{"formula": "AlGa7As8", "sg": "F-43m, cubic", "case": "Rh_Ga, chemically ordered alloy, 4a site, 4 As neighbors, mean bond length 2.46 Å", "xc": "DD-RSH-CAM", "remark": "a charge may not be stable", "emission width at 300 K (electron capture at charge 0) [eV]": 0.21}
{"formula": "GaAl3P4", "sg": "P-43m", "case": "As on Ga's site, an ordered alloy", "xc": "DD-RSH-CAM", "emission width at 300 K (electron capture at charge +2) [eV]": 0.28}